Computed values

At the r2SCAN+rVV10 level, the (10-10) surface of Zn5Te4Se (P3m1) (ending in Zn5Te5 over Zn5Te3Se2 and, on the other side, ending in Zn5Te3Se2 over Zn5Te5) shows an average surface formation energy of 0.38 J/m^2 and an azimuthally averaged mean surface stress (tensile > 0) of 0.2 N/m. At the r²SCAN level, a (10-10) slab of CaPt3Ga2 (#191) (terminated by a half-occupied layer of Ga over 2 Pt and, on the other side, terminated by a half-occupied layer of Ga over CaPt) shows an average surface formation energy of 1.46 J/m^2 and an azimuthally averaged mean surface stress (tensile > 0) of 1.4 N/m. At the r²SCAN level, a (010) slab of SrCa(CO3)2 (#26) (terminated by O over 2 O and, on the other side, terminated by O over C) shows an average surface formation energy of 0.62 J/m^2, an occupied surface-state level above the bulk VBM of 0.61 eV, an energy of the lowest unoccupied surface state below the CBM of 0.24 eV and an azimuthally averaged mean surface stress (tensile > 0) of 1.1 N/m. According to r²SCAN, a (112) slab of Nb5Si3 (#140) (terminated by 2 Nb over Nb and, on the other side, terminated by Nb over 2 Nb) has an average surface formation energy of 2.63 J/m^2 and an azimuthally averaged mean surface stress (tensile > 0) of 1.5 N/m. At the r²SCAN level, the (001) surface of Ba11In6O3 (I4/mcm) (ending in Ba4O3 over 2 Ba and, on the other side, ending in 2 Ba over Ba3In6) shows an average surface formation energy of 0.50 J/m^2 and an azimuthally averaged mean surface stress (tensile > 0) of 0.5 N/m. According to r²SCAN, a (0001) slab of Sc3Rh4Cu (#166) (terminated by Rh over Sc and, on the other side, terminated by Sc over Rh) has an average surface formation energy of 2.02 J/m^2 and an azimuthally averaged mean surface stress (tensile > 0) of 2.0 N/m. According to r²SCAN, a (111) slab of Mg3Cr2Al18 (#227) (terminated by Mg over 3 Al and, on the other side, terminated by 3 Al over 3 Al and 6 Al) has an average surface formation energy of 1.02 J/m^2 and an azimuthally averaged mean surface stress (tensile > 0) of 2.2 N/m. According to r2SCAN+rVV10, a (001) slab of ordered In0.5Al0.5Bi (#122) (terminated by a half-occupied layer of InAl over 2 Bi) has an average surface formation energy of 0.67 J/m^2 and an azimuthally averaged mean surface stress (tensile > 0) of 0.9 N/m. At the r²SCAN level, a (103) slab of LaMgPdGe2 (#119) (terminated by Mg over Ge and, on the other side, terminated by Pd over Ge) shows an average surface formation energy of 1.02 J/m^2 and an azimuthally averaged mean surface stress (tensile > 0) of 0.6 N/m. At the r²SCAN level, a (101) slab of CaRu2GeP (#107) (terminated by Ca over Ru and, on the other side, terminated by Ru over P) shows an average surface formation energy of 1.87 J/m^2 and an azimuthally averaged mean surface stress (tensile > 0) of 0.9 N/m. According to r²SCAN, a (10-12) slab of GdAuSn (#186) (terminated by a half-occupied layer of Au over Sn) has an average surface formation energy of 1.10 J/m^2 and an azimuthally averaged mean surface stress (tensile > 0) of 0.8 N/m. At the r²SCAN level, the (111) surface of Sc3Zn3O (Fd-3m) (ending in 3 Zn over 3 Sc and, on the other side, ending in 3 Sc over ZnO3) shows an average surface formation energy of 1.54 J/m^2 and an azimuthally averaged mean surface stress (tensile > 0) of 1.7 N/m.